{"compound": "a-SiO2 with an OH site density of 4.1 sites/nm²", "system": "reaction O-H* + Ni(dmap)2 → O-Ni(dmap)* + Hdmap (Ni(dmap)2 = bis(1-dimethylamino-2-propoxo)nickel), 1.45 nm² supercell, gas pressure 10 Pa", "method": "transition-state theory on optB88-vdW//r²SCAN+rVV10", "remark": "not checked against measurements; one patch of a glass that a learned potential made; the slab has a lower form; with estimated vibrations", "Arrhenius activation energy of the gaseous product's desorption step, 250 °C [eV]": 1.24, "log10(k_des/s⁻¹) of the gaseous product at 250 °C": 7.9}
{"compound": "Cu(111) (clean surface)", "system": "reaction C4H3S* + H2O → thiophene + OH* at a full inhibitor layer of thiophene (bound by thiophene → C4H3S* + ½ H2; 4.7 per nm²), 1.48 nm² supercell, gas pressure 10 Pa", "method": "transition-state theory on r²SCAN+rVV10", "remark": "this method missed its lab check on layers' densities and losses; the reference surface relaxed to a lower form; the surface rearranged as it relaxed", "Arrhenius activation energy of the gaseous product's desorption step, 250 °C [eV]": 0.53, "log10 of the prefactor of desorption of the gaseous product in s⁻¹ at 250 °C": 15.8, "log10(k_des/s⁻¹) of the gaseous product at 250 °C": 10.7}
{"compound": "amorphous HfO2 with 6.7 F per nm²", "system": "reaction Ru(dmbd)(CO)3 → Ru(dmbd)(CO)2* + CO (Ru(dmbd)(CO)3 = tricarbonyl(2,3-dimethylbutadiene)ruthenium), 1.19 nm² cell, gas at 10 Pa", "method": "transition-state theory on rev-vdW-DF2//r²SCAN+rVV10", "remark": "not checked against measurements; one patch of a glass that a learned potential made; the slab has a lower form", "Arrhenius activation energy of the gaseous product's desorption step, 250 °C [eV]": 0.37, "log10(k_des/s⁻¹) of the gaseous product at 250 °C": 12.2}
{"compound": "amorphous WO3 with 4.1 OH per nm² (a model of tungsten's native oxide), carrying the product of O-H* + Ru(acac)3 → O-Ru(acac)2* + Hacac", "system": "reaction Ru(acac)2* + H2 → RuH(acac)* + Hacac, 1.46 nm² supercell, gas pressure 10 Pa", "method": "transition-state theory on optB88-vdW//r²SCAN+rVV10", "remark": "not checked against measurements; one patch of a glass that a learned potential made; the precursor's own reaction is doubtful; with estimated vibrations", "Arrhenius activation energy of the gaseous product's desorption step, 250 °C [eV]": 0.65, "log10(k_des/s⁻¹) of the gaseous product at 250 °C": 12.2}